First-principles data

AsH2(tBu) adsorbed on α-cristobalite SiO2(101) with 4.9 single silanols per nm², molecular adsorption, coverage 0.61 nm⁻² | r2SCAN+rVV10 (remark: this method missed its lab check) | adsorption energy (negative if bound) -0.54 eV